First-principles data

Calculations on tetragonal Sr2Pd3AuAs4 in P-4m2, No. 115 with r2SCAN meta-GGA yield a permittivity at 633 nm (ε1) of -5.4 and a permittivity at 633 nm (ε2) of 8.5. Calculations on Sr4Pt in Pm-3m with r2SCAN meta-GGA yield a colour CIELAB (L*) of 84, a colour CIELAB (a*) of -7, a colour CIELAB (b*) of 32 and a colour CIELAB (C*) of 33. With HSE06 hybrid DFT, we obtain for trigonal ordered Ba0.5Ca0.5CrO4 in P-3m1, No. 164 a theoretical least direct gap of 4.19 eV and a theoretical band gap with spin-orbit coupling of 4.19 eV. With r2SCAN meta-GGA, we obtain for tetragonal ScGaGe2 in I4/mmm, No. 139 a colour CIELAB (L*) of 87, a colour CIELAB (a*) of 0.00, a colour CIELAB (b*) of -2 and a colour CIELAB (C*) of 2.